NbP (niobium monophosphide) in I4_1md, tetragonal, neutral interstitial H (H_i), 36-atom host supercell, P-rich regime
functional: r2SCAN
E_form: -0.26 eV

Zr3C2 in R-3c, neutral C vacancy, 30-atom cell, C-rich
functional: PBEsol
E_form: 1.66 eV

Ti4InC2Sb in P-6m2, neutral Ti-on-Sb antisite, 32-atom cell, from the pure elements
functional: PBE
E_form: 0.80 eV

ordered Mg0.5Zn0.5O in Cm, monoclinic, neutral interstitial Li (Li_i), pure-element reservoirs, 36-atom supercell
functional: MACE-MPA-0 (machine-learned potential)
E_form: 0.20 eV

ordered W0.25Mo0.75S2 in Pmm2, orthorhombic, neutral W-on-Mo antisite (WMo) (site 3 of 3), pure-element reservoirs, 24-atom supercell
functional: optB88-vdW
remark: doubtful: it includes the strain energy of another functional's geometry
E_form: 0.11 eV

Zr4S2Se3Te3 in P3m1, trigonal, neutral vacant Zr site (VZr) (site 1 of 4), pure-element reservoirs, 48-atom supercell
functional: LDA
remark: doubtful: it includes the strain energy of another functional's geometry
E_form: 4.45 eV

ordered HfSe1.5Te0.5 in P2_1/m, monoclinic, neutral vacant Se site (VSe) (site 1 of 3), pure-element reservoirs, 24-atom supercell
functional: r²SCAN+rVV10
remark: doubtful: it includes the strain energy of another functional's geometry
E_form: 4.19 eV

WMoS3Se in P3m1, neutral O interstitial, 24-atom cell, from the pure elements
functional: LAK
remark: doubtful: it includes the strain energy of another functional's geometry
E_form: 2.01 eV

In3PAsSb in P3m1, trigonal, neutral vacant As site (VAs), pure-element reservoirs, 24-atom supercell
functional: PBEsol
remark: doubtful
E_form: 1.90 eV

Sb3GaSe4Te2, neutral Sb vacancy (site 1 of 3) in a sheet, 20-atom cell, from the pure elements
functional: MACE-MPA-0 (machine-learned potential)
E_form: 1.48 eV

Si3CGe2 in I-4m2, tetragonal, neutral Ge-on-Si antisite (GeSi) (next to 2 C), pure-element reservoirs, 30-atom supercell
functional: LDA
E_form: 0.31 eV

RuAl2 in I4/mmm, neutral Ru vacancy, 27-atom cell, Ru-rich
functional: PBE
E_form: 2.80 eV

InAlPAs in R3m, rhombohedral, neutral interstitial As (As_i), pure-element reservoirs, 32-atom supercell
functional: LDA
remark: doubtful: it includes the strain energy of another functional's geometry
E_form: 2.73 eV

WMoSeTe3 in P3m1, neutral Se vacancy, 24-atom cell, from the pure elements
functional: MACE-MPA-0 (machine-learned potential)
remark: doubtful: it includes the strain energy of another functional's geometry
E_form: 2.85 eV

MgScGaO4 in Imma, orthorhombic, neutral vacant Mg site (VMg), pure-element reservoirs, 28-atom supercell
functional: SevenNet-l3i5 (machine-learned potential)
E_form: 8.05 eV

NbWS2Se2 in P-6m2, hexagonal, neutral vacant W site (VW), pure-element reservoirs, 24-atom supercell
functional: LDA
remark: doubtful: it includes the strain energy of another functional's geometry
E_form: 6.22 eV

WMoC in I-4m2, tetragonal, neutral vacant W site (VW), pure-element reservoirs, 30-atom supercell
functional: PET-OMAD-S (machine-learned potential)
E_form: 2.70 eV

rhombohedral BiAlO3 in R3c, neutral Bi vacancy, 40-atom cell, from the pure elements
functional: PBEsol
E_form: 5.92 eV

KAgGeF6 in F-43m, cubic, neutral vacant Ge site (VGe), pure-element reservoirs, 36-atom supercell
functional: PBEsol+D3(BJ)
remark: doubtful: it includes the strain energy of another functional's geometry
E_form: 9.19 eV

MoSi3C4 in P3m1, trigonal, neutral vacant C site (VC) (site 1 of 4), pure-element reservoirs, 32-atom supercell
functional: LDA
remark: doubtful: it includes the strain energy of another functional's geometry
E_form: 0.91 eV

HfZrTi2S8 in P3m1, trigonal, neutral Zr-on-Ti antisite (ZrTi) (site 2 of 2), pure-element reservoirs, 36-atom supercell
functional: MACE-MPA-0+D3(BJ) (machine-learned potential)
E_form: -0.80 eV

zinc-blende cadmium(II) telluride, neutral Te-on-Cd antisite (TeCd), 32-atom host supercell, Cd-rich regime
functional: PW91
remark: doubtful: it includes the strain energy of another functional's geometry
E_form: 3.26 eV

Sr2CuO3 (distrontium copper trioxide) in Immm, orthorhombic, neutral Sr-on-Cu antisite (SrCu), pure-element reservoirs, 30-atom supercell
functional: MACE-MPA-0 (machine-learned potential)
E_form: -1.07 eV

ordered In0.5Ga0.5N in P3m1, trigonal, neutral interstitial O (O_i), pure-element reservoirs, 36-atom supercell
functional: SevenNet-l3i5 (machine-learned potential)
E_form: 0.26 eV